First-principles data

At the r2SCAN meta-GGA level, a nanosheet of CuCa2O2Br2 (biaxial strain ε_∥ = +0.8%) shows a vacuum work function of 5.62 eV. At the DFT (PBEsol) level, a nanosheet of Ti2GeO2 (cell parameters taken from V2GeO2) shows a vacuum work function of 5.49 eV.